Calculated properties

CrMnSb (P42/mmc) | r²SCAN | density: 5.83 g/cm³ | energy above competing phases: 147 meV/atom | cohesive energy: 3.10 eV/atom
Zr2ZnN (P63/mmc) | r2SCAN+rVV10 | density: 6.73 g/cm³ | energy above competing phases: 119 meV/atom | cohesive energy: 5.71 eV/atom | states at Fermi level: 0.39 per eV per atom
Na3PO4 (I-42m) | r²SCAN | density: 2.52 g/cm³ | energy above competing phases: 37 meV/atom | cohesive energy: 4.58 eV/atom [experiment: Na3PO4 (P-421c): cohesive energy 3550.7 kJ/mol (enthalpy of atomisation at 298.15 K)]
W5BP2 (I4/mcm) | r²SCAN | density: 15.53 g/cm³ | energy above competing phases: 216 meV/atom | cohesive energy: 6.70 eV/atom | states at Fermi level: 0.66 per eV per atom
PdClF (I41) | r2SCAN+rVV10 | density: 4.97 g/cm³ | energy above competing phases: 48 meV/atom | cohesive energy: 3.24 eV/atom
K2AgSb (Cmcm) | r²SCAN | density: 3.73 g/cm³ | energy above competing phases: -28 meV/atom | cohesive energy: 2.29 eV/atom
MoSBr (F-43m) | PBE | density: 5.41 g/cm³ | energy above competing phases: 21 meV/atom | cohesive energy: 4.36 eV/atom
LuFeO3 (R3c) | r2SCAN+U | density: 8.01 g/cm³ | energy above competing phases: 38 meV/atom [experiment: LuFeO3 (Pnma): density 8.46 g/cm³ (single crystal, X-ray density, X-ray diffraction)]
Os2Be2Si (I4/mmm) | r²SCAN | density: 12.41 g/cm³ | energy above competing phases: 336 meV/atom | cohesive energy: 5.78 eV/atom | states at Fermi level: 0.86 per eV per atom
Bi2Ir2O7 (Fd-3m) | r²SCAN | density: 11.01 g/cm³ | energy above competing phases: -9 meV/atom | cohesive energy: 4.63 eV/atom | states at Fermi level: 0.37 per eV per atom
Lu2Rh17 (R-3m) | r²SCAN | density: 11.86 g/cm³ | energy above competing phases: 122 meV/atom | cohesive energy: 5.45 eV/atom | states at Fermi level: 1.19 per eV per atom
SnS2O7 (P21) | PBE | density: 2.68 g/cm³ | energy above competing phases: 17 meV/atom | cohesive energy: 4.38 eV/atom
Ba2PbTeO6 (R-3) | PBEsol | density: 7.31 g/cm³
CuS (R-3m) | r²SCAN | density: 4.55 g/cm³ | energy above competing phases: 59 meV/atom | cohesive energy: 3.66 eV/atom | states at Fermi level: 0.38 per eV per atom [experiment: CuS (P63/mmc): density 4.6 g/cm³ (288 to 298 K), cohesive energy 670.2 kJ/mol (298 K)]
Rh3Ga (Pm-3m) | r²SCAN | density: 11.40 g/cm³ | energy above competing phases: 88 meV/atom | cohesive energy: 5.07 eV/atom | states at Fermi level: 1.02 per eV per atom
ZrAsTe (P4/nmm) | r2SCAN+rVV10 | density: 7.30 g/cm³ | energy above competing phases: 52 meV/atom | cohesive energy: 4.83 eV/atom | states at Fermi level: 0.33 per eV per atom